At the HSE06 level, YWO₄ [No. 15] (remark: doubtful: a missing or small moment may come from starting with too little spin, or none) shows a formation energy of -2.71 eV/atom.
According to r2SCAN, RbLiCl2 [P4/nmm] has a static dielectric constant of 6.8.
At the r2SCAN level, copper metastannate [No. 62] shows a magnetic moment of 0.20 μB/atom.
At the PBEsol level, YZr₄O₉ [No. 1] (under 10 GPa) (remark: without LO-TO splitting) shows a highest zone-center phonon of 694 cm-1.